Formula  Case  Theory  Remark  Result
cubic ZnS (F-43m) with Al at 6.25% of the Zn positions and a dopant density of 1.6 × 10²¹ /cm³  periodic array of neutral dopants, at the undoped r2SCAN lattice, no spin-orbit coupling  r2SCAN  not checked against measurements  calculated energy gap of the pure host crystal 2.704 eV
reaction AlH(N(CH3)2)* → Al(N(CH3)2)* + H* on Al/Cu-terminated η2-CuAl(001) (axes b < c < a)  -  optB88-vdW//rev-vdW-DF2  the same calculation in rev-vdW-DF2 missed its lab check  transition-state energy relative to the adsorbed reactant 0.83 eV